crystal & symmetry & method & result \\
\hline
BaPdAuIn2 & P4/nmm & r2SCAN & unscreened plasma energy of free electrons 4.39 eV; least unscreened plasma energy over polarisations 3.17 eV; lowest plasmon 9.98 eV; plasmonic quality −ε1/ε2 at 633 nm 0.92; sunlight absorbed by an opaque piece 34 %; daylight through a 10 nm film 38 % \\
VRu3 & Pmm2 & r2SCAN & unscreened plasma energy of free electrons 5.49 eV; least unscreened plasma energy over polarisations 4.76 eV; lowest plasmon 10.84 eV; plasmonic quality −ε1/ε2 at 633 nm 0.02; sunlight absorbed by an opaque piece 29 %; daylight through a 10 nm film 7 % \\
CsCl-type InLa & - & r2SCAN & unscreened plasma energy of free electrons 3.19 eV; lowest plasmon 10.16 eV; plasmonic quality −ε1/ε2 at 633 nm 0.09; sunlight absorbed by an opaque piece 38 %; daylight through a 10 nm film 21 %; mean interband ε2 from 800 to 2500 nm 39 \\
Co3La2Sn & R-3m & r2SCAN & unscreened plasma energy of free electrons 2.84 eV; least unscreened plasma energy over polarisations 2.57 eV; lowest plasmon 12.72 eV; sunlight absorbed by an opaque piece 44 %; daylight through a 10 nm film 21 %; width of hyperbolic range 0.00 eV \\
MgY4 & R-3m & r2SCAN & unscreened plasma energy of free electrons 2.64 eV; least unscreened plasma energy over polarisations 1.47 eV; lowest plasmon 11.73 eV; plasmonic quality −ε1/ε2 at 633 nm 0.25; sunlight absorbed by an opaque piece 43 %; daylight through a 10 nm film 28 % \\
AgZr8 & I4/mmm & r2SCAN & unscreened plasma energy of free electrons 4.23 eV; least unscreened plasma energy over polarisations 3.02 eV; lowest plasmon 15.51 eV; plasmonic quality −ε1/ε2 at 633 nm 0.32; sunlight absorbed by an opaque piece 34 %; daylight through a 10 nm film 27 % \\
Ag5GaSc6 & Cmmm & r2SCAN & unscreened plasma energy of free electrons 3.67 eV; least unscreened plasma energy over polarisations 3.54 eV; lowest plasmon 11.43 eV; plasmonic quality −ε1/ε2 at 633 nm 0.15; sunlight absorbed by an opaque piece 45 %; daylight through a 10 nm film 45 % \\
ordered Cu2Sn0.5Ge0.5 & Cmcm & r2SCAN & unscreened plasma energy of free electrons 6.61 eV; least unscreened plasma energy over polarisations 5.54 eV; lowest plasmon 15.70 eV; plasmonic quality −ε1/ε2 at 633 nm 1.1; sunlight absorbed by an opaque piece 25 %; daylight through a 10 nm film 26 % \\
Ge2InLa2 & P4/mbm & r2SCAN & unscreened plasma energy of free electrons 3.13 eV; least unscreened plasma energy over polarisations 2.68 eV; lowest plasmon 13.58 eV; sunlight absorbed by an opaque piece 45 %; daylight through a 10 nm film 21 %; width of hyperbolic range 0.00 eV \\
GeNi6Sb & P4/mmm & r2SCAN & unscreened plasma energy of free electrons 3.11 eV; least unscreened plasma energy over polarisations 2.87 eV; lowest plasmon 17.77 eV; plasmonic quality −ε1/ε2 at 633 nm 0.55; sunlight absorbed by an opaque piece 37 %; daylight through a 10 nm film 24 % \\
Al6AuSi4Y2 & R-3m & r2SCAN & unscreened plasma energy of free electrons 4.12 eV; least unscreened plasma energy over polarisations 1.39 eV; lowest plasmon 15.53 eV; sunlight absorbed by an opaque piece 49 %; daylight through a 10 nm film 24 %; width of hyperbolic range 0.48 eV \\
Ga2LaPdPt2 & Cmmm & r2SCAN & unscreened plasma energy of free electrons 5.41 eV; least unscreened plasma energy over polarisations 3.67 eV; lowest plasmon 12.98 eV; plasmonic quality −ε1/ε2 at 633 nm 0.21; sunlight absorbed by an opaque piece 40 %; daylight through a 10 nm film 35 % \\
Nb14InSn & Cmmm & r2SCAN & unscreened plasma energy of free electrons 4.55 eV; least unscreened plasma energy over polarisations 3.89 eV; lowest plasmon 20.28 eV; plasmonic quality −ε1/ε2 at 633 nm 0.34; sunlight absorbed by an opaque piece 35 %; daylight through a 10 nm film 20 % \\
C2SSiZr4 & P-6m2 & r2SCAN & unscreened plasma energy of free electrons 3.53 eV; least unscreened plasma energy over polarisations 2.51 eV; lowest plasmon 19.13 eV; plasmonic quality −ε1/ε2 at 633 nm 0.21; sunlight absorbed by an opaque piece 46 %; daylight through a 10 nm film 32 % \\
GaNb2Pd8 & Immm & r2SCAN & unscreened plasma energy of free electrons 3.02 eV; least unscreened plasma energy over polarisations 1.70 eV; sunlight absorbed by an opaque piece 42 %; daylight through a 10 nm film 13 %; width of hyperbolic range 0.00 eV; mean interband ε2 from 800 to 2500 nm 31 \\
La3Zn & P4/mmm & r2SCAN & unscreened plasma energy of free electrons 3.44 eV; least unscreened plasma energy over polarisations 1.71 eV; lowest plasmon 10.87 eV; plasmonic quality −ε1/ε2 at 633 nm 0.28; sunlight absorbed by an opaque piece 35 %; daylight through a 10 nm film 20 % \\